- TiVNi$_{2}$Si$_{2}$Ge$_{2}$ [No. 69]: AM05 (remark: doubtful: it includes the strain energy of another functional's geometry) mixing energy relative to TiVNi$_{2}$Si$_{4}$ and TiVNi$_{2}$Ge$_{4}$ in the I4/mmm structure 19.61 meV atom⁻¹
- TiVNi$_{2}$Si$_{3}$Ge [No. 12]: DFT-LDA (remark: doubtful: it includes the strain energy of another functional's geometry) mixing energy relative to TiVNi$_{2}$Si$_{4}$ and TiVNi$_{2}$Ge$_{4}$ in the I4/mmm structure 15.94 meV atom⁻¹